| Formula | Case | Theory | Remark | Stable charge across the gap of Si0.75Ge0.25 [e] |
|---|---|---|---|---|
| SiO₂/Si₀.₇₅Ge₀.₂₅(110) interface with the Si₀.₇₅Ge₀.₂₅ strained to Si | Si dangling bond (backed by three Si, a centre of the Pb family) with added SH near the interface, in the Si₀.₇₅Ge₀.₂₅, 0.8 Å away from interface 2 | hybrid DFT (HSE06) | one site in one model; shallow levels aren't counted; a lower structure may be missing | 0.00 |